{"compound": "reduced-density amorphous InGaZnO4 (ρ = 5.53 g cm⁻³)", "system": "Ga atom (bonded to 4 O; to 6 O without the defect; 2.09 Å from the defect) at an O vacancy (charge +2; the missing O was bonded to 2 Ga and 1 Zn; nearest metals Ga at 1.8 Å, Zn at 2.0 Å, Ga at 2.1 Å, Ga at 3.3 Å and Ga at 3.7 Å)", "method": "r²SCAN", "remark": "such values missed their lab check; a learned potential made the glass", "quadrupole coupling C_Q of ⁷¹Ga [MHz]": 19.8, "field-gradient asymmetry η": 0.80}
{"compound": "amorphous In-Ga-Zn oxide (In:Ga:Zn = 1:3:2)", "system": "Ga atom (bonded to 4 O; 3.77 Å from the defect) at an O vacancy holding one H (charge +1; as H on metal; the missing O was bonded to 1 In and 2 Ga; nearest metals Ga at 1.9 Å, Ga at 1.9 Å, In at 2.7 Å, Zn at 3.4 Å and In at 3.5 Å)", "method": "LAK on r2SCAN geometries", "remark": "such values missed their lab check; a learned potential made the glass", "quadrupole coupling C_Q of ⁷¹Ga [MHz]": 14.4}
{"compound": "amorphous In-Ga-Zn-O (In:Ga:Zn = 2:1:1)", "system": "Ga atom (bonded to 5 O; 3.73 Å from the defect) at interstitial H (charge -1; as H on metal; nearest metals Zn at 1.6 Å, In at 2.0 Å, In at 2.4 Å, Zn at 2.8 Å and Ga at 3.7 Å)", "method": "r²SCAN", "remark": "such values missed their lab check; a learned potential made the glass; usually not the lowest form at this charge; includes a lasting rearrangement of the glass", "quadrupole coupling C_Q of ⁷¹Ga [MHz]": 10.8, "field-gradient asymmetry η": 0.18}
{"compound": "amorphous In-Ga-Zn-O (In:Ga:Zn = 1:2:1)", "system": "Ga atom (bonded to 4 O; 3.19 Å from the defect) at interstitial H (charge -1; as H on metal; nearest metals In at 1.8 Å, Ga at 2.2 Å, Ga at 2.7 Å, Zn at 3.1 Å and In at 3.1 Å)", "method": "LAK on r2SCAN geometries", "remark": "such values missed their lab check; a learned potential made the glass; usually not the lowest form at this charge", "quadrupole coupling C_Q of ⁷¹Ga [MHz]": -18.0}
{"compound": "a-Ga2O3", "system": "Ga atom (bonded to 4 O; 3.16 Å from the defect) at an O vacancy holding one H (charge -1; as H on metal; the missing O was bonded to 3 Ga; nearest metals Ga at 1.7 Å, Ga at 1.9 Å, Ga at 2.3 Å, Ga at 3.4 Å and Ga at 3.6 Å)", "method": "r²SCAN", "remark": "such values missed their lab check; a learned potential made the glass; metals trap two of the electrons, and in HSE06 such forms are almost never as stable as charge +1; the sign means little, as η is near 1", "quadrupole coupling C_Q of ⁷¹Ga [MHz]": -17.2, "field-gradient asymmetry η": 0.94}